According to rev-vdW-DF2, bis(1-dimethylamino-2-propoxo)copper adsorbed on bare Cu(111) (coverage 0.67 per nm², intact) (remark: partly dissociated, with a bond stretched by over 18%) has a shortest bond from adsorbed Cu to substrate Cu of 2.50 Å.